Simulation summary

Li<sub>3</sub>As [P6<sub>3</sub>/mmc], on the lattice of Li3Sb by GGA-PBEsol -> mean distance to the closest neighbouring atom 2.712 Å, mean bond length between the As site and its 11 nearest neighbours 2.876 Å
GeSb2S4 [I-4m2], on the lattice of GeSb2Se4 by GGA-PBEsol -> mean distance to the closest neighbouring atom 2.751 Å, S-site bond distance averaged over the first neighbor shell 2.804 Å
AuInTe2, sheet by GGA-PBE -> mean distance to the closest neighbouring atom 2.775 Å, vertical height h between the lowest and highest atoms 4.048 Å, lattice constant a 4.625 Å, Te-site bond distance averaged over the first neighbor shell 2.801 Å
Cd3B2Sn3C2 [P-6m2], +1.6% biaxial strain in the (0001) plane, other dimensions held by GGA-PBE -> mean distance to the closest neighbouring atom 2.360 Å, shortest C–X distance (X in the first shell) 2.270 Å, largest C–ligand distance in the first coordination shell 2.518 Å
ordered W<sub>0.6</sub>Mo<sub>0.4</sub> [C2/m], +2% biaxial strain in the (010) plane, other dimensions held by GGA-PBE -> mean distance to the closest neighbouring atom 2.768 Å, shortest Mo–X distance (X in the first shell) 2.768 Å, largest Mo–ligand distance in the first coordination shell 2.810 Å
HfNb<sub>3</sub>O<sub>8</sub> [C222], on the lattice of HfTi3O8 by r²SCAN -> mean distance to the closest neighbouring atom 1.951 Å, mean bond length between the Nb site and its 6 nearest neighbours 1.980 Å
anatase TiO<sub>2</sub> [I4<sub>1</sub>/amd], +2.4% biaxial strain in the (001) plane, other dimensions held by GGA-PBE -> mean distance to the closest neighbouring atom 1.993 Å, shortest Ti–X distance (X in the first shell) 1.993 Å, largest Ti–ligand distance in the first coordination shell 2.003 Å
ordered Cd<sub>0.5</sub>Hg<sub>0.5</sub>S [R3m], +1% uniaxial strain along [11-20], other dimensions held by GGA-PBE -> mean distance to the closest neighbouring atom 2.583 Å, shortest Cd–X distance (X in the first shell) 2.577 Å, largest Cd–ligand distance in the first coordination shell 2.581 Å